Compound	Space group	Case	Functional	Remark	Result	expt.
Na2AgCuTe2	P-6m2	-	PBE0	-	calculated band gap 1.8 eV	-
titania(B)	C2/m, No. 12	-	AM05	-	heat of formation -3.1 eV atom⁻¹	TiO2 (phase not stated): formation enthalpy -944.7 kJ/mol (298 K)
Si2CGe	P63mc, No. 186	-	PET-MAD-S 1.6 (machine-learned potential)	without LO-TO splitting	highest optical phonon frequency at Γ 770 cm^-1	-
MgAg2Cu	I4/mmm	+1.2% biaxial strain in the (110) plane	HSE12s	-	calculated band gap 0.0 eV	-
ZnSnSbP	Cc, No. 9	-	optB88-vdW	doubtful: the gap is so narrow that the bands may be crossed or inverted	calculated band gap 0.1 eV	-
Ba2YPdO6	Fm-3m, No. 225	-	r²SCAN+rVV10	-	heat of formation -2.5 eV atom⁻¹	-
MgCN2 (magnesium cyanamide)	R-3m, No. 166	-2% uniaxial strain along [11-20]	r2SCAN meta-GGA	without LO-TO splitting	highest optical phonon frequency at Γ 2184 cm^-1	-
oxide argyrodite Li6PO5Br	-	on the lattice of Li6PO5Cl	SOGGA	-	lowest q = 0 optical phonon frequency ν_opt (minus sign if imaginary) 73.94 cm^-1; average electronic part of the relative permittivity 2.973; mean long-wavelength refractive index 1.724; Δn (ne − no) 0.000	-
Ta5As2P3	P-6m2	-	r²SCAN+SOC	-	heat of formation -0.9 eV atom⁻¹	-
LaTi5Al4	P4/mmm, No. 123	-	r2SCAN meta-GGA	-	heat of formation -0.2 eV atom⁻¹	-
AlHf4N4	I4/m, No. 87	at 4 GPa	r2SCAN meta-GGA	-	cell length a 6.951 angstrom; lattice parameter c 4.486 angstrom; theoretical density 12.21 g/cm³; mean nearest-neighbour distance 2.143 angstrom; minimum distance from Al to its nearest neighbors 2.112 angstrom; longest Al bond length in the first coordination shell 2.112 angstrom	-
ordered TiSb0.5P0.5	P63/mmc, No. 194	-	r2SCAN meta-GGA	-	resistivity ρ at 300 K 31 μΩ·cm	-
Ca2Pd2Ag	C2/m, No. 12	-	optPBE-vdW	-	calculated band gap 0.0 eV	-
LaPt	P63/mmc	-	DFT (PBEsol)	-	resistivity ρ at 300 K 16 μΩ·cm	-
Pb3CdSe4	C2/m, No. 12	-2.25% biaxial strain in the (010) plane	DFT (PBEsol)	doubtful	average electronic part of the relative permittivity 20.02; mean long-wavelength refractive index 4.474	-
Pb5S2SeTe2	C2/m, No. 12	-	DFT (PBEsol)	doubtful	conduction-band effective mass 0.12 mₑ	-